| Formula | Space group | Case | Functional | Adsorption energy of whole N2 by a learned potential, which relaxed the structures [eV] |
|---|---|---|---|---|
| monoclinic HfMoRu2P2 | P21/m | (101) facet | PET-MAD | -1.37 |
| orthorhombic CaOs2B2 | Fddd | (111) facet | PET-MAD | -1.66 |
| orthorhombic NbRuAs | Pnma | (210) facet | PET-MAD | -0.72 |
| tetragonal ThRhSbN | P4/nmm | (001) facet | PET-MAD | -1.14 |
| hexagonal LaIrIn | P-62m | (11-21) facet | PET-MAD | -0.49 |
| HoPdIn | P-62m | (11-21) surface | PET-MAD | -0.43 |
| monoclinic Nb2TcRhAs2 | P21/m | (210) facet | PET-MAD | -1.25 |
| hexagonal Y3CuAg2In3 | P-62m | (11-21) facet | PET-MAD | -0.85 |
| orthorhombic W4TcP5 | Amm2 | (151) facet | PET-MAD | -0.87 |
| monoclinic ZrWRu2P2 | P21/m | (11-1) facet | PET-MAD | -1.85 |